BeMg4SSe4 (space group R3m) by HSE06 hybrid DFT -> computed energy band gap 3.60 eV